DFT results

Within r2SCAN, Ca7MnRu16O48 (P-31m) (remark: the magnetic order is undecided) is found to have a net magnetic moment μ of 0.1 Bohr magnetons per atom.